WSn3S8 (space group Imm2), on the lattice of WMo3S8; DFT-LDA; density of states within about 0.4 eV of the Fermi energy: 0.272 states/eV per atom
Ti$_{2}$CoPtSi$_{2}$ (space group P2$_{1}$/m), +3.6% axial strain in the [100] direction; DFT (PBEsol); density of states within about 0.4 eV of the Fermi energy: 0.650 states/eV per atom; strain energy: 11.69 meV/atom; σ (uniaxial, tension positive): 7.774 GPa
WSTe (space group Pm), -1% uniaxial strain along [010]; PBE+D3(BJ); density of states within about 0.4 eV of the Fermi energy: 0.306 states/eV per atom; strain energy: 0.990 meV/atom; σ (uniaxial, tension positive): -1.377 GPa
BaPtP (space group P2$_{1}$3), same cell size and shape as BaPtAs; DFT (PBE); density of states within about 0.4 eV of the Fermi energy: 0.424 states/eV per atom
WTi$_{2}$SnS$_{8}$ (space group C2/m), -2% axial strain in the [001] direction; MS2; density of states within about 0.4 eV of the Fermi energy: 0.364 states/eV per atom
Fe2Ge3Si (space group Fmm2), +3% shear strain between [001] and [010]; DFT (PBE); density of states within about 0.4 eV of the Fermi energy: 0.420 states/eV per atom; maximum atom-resolved spin moment: 1.321 μ_B
Co$_{2}$CrFe$_{3}$O$_{8}$ (space group R$\bar{3}$m), ε$_{biax}$ = +0.75% in the (0001) plane; DFT (PBE); density of states within about 0.4 eV of the Fermi energy: 0.741 states/eV per atom; spin polarisation of the electronic states near the Fermi level: -8.39 %; maximum atom-resolved spin moment: 3.525 μ_B; strain energy: 0.823 meV/atom; average in-plane stress (tensile positive): 1.907 GPa
skutterudite LaRu$_{4}$P$_{12}$, [001] axis strained by +1%, remaining dimensions unchanged; DFT (PBEsol); density of states within about 0.4 eV of the Fermi energy: 0.214 states/eV per atom; strain energy: 1.451 meV/atom; σ (uniaxial, tension positive): 3.037 GPa
Ge$_{2}$Si$_{4}$C (space group Cm), ε$_{biax}$ = -2% in the (010) plane; GFN1-xTB (tight binding); density of states within about 0.4 eV of the Fermi energy: 0.101 states/eV per atom
Ni$_{11}$Ge$_{2}$Se$_{4}$ (space group P4mm); DFT-LDA; density of states within about 0.4 eV of the Fermi energy: 0.705 states/eV per atom
Ag$_{10}$Cu$_{2}$Sn$_{3}$Sb (space group Pm); LAK; density of states within about 0.4 eV of the Fermi energy: 0.243 states/eV per atom
MnCoNi$_{2}$ (space group Pmmm), same cell size and shape as MnCoPt$_{2}$; DFT-LDA; density of states within about 0.4 eV of the Fermi energy: 1.513 states/eV per atom; maximum atom-resolved spin moment: 3.466 μ_B